Crystal & Symmetry & System & Method & Remark & Result \\
\hline
Ta6Ga5 & P63/mmc & neutral Ga vacancy (next to 8 Ta), 44-atom cell & PBEsol & - & density of states within about 0.4 eV of the Fermi level 0.466 states/eV per atom \\
TiV3 & P4/nmm & (101) surface, 8.7 Å film & HSE06 & doubtful: it includes the strain energy of another functional's geometry & surface energy 2.4 J/m2 \\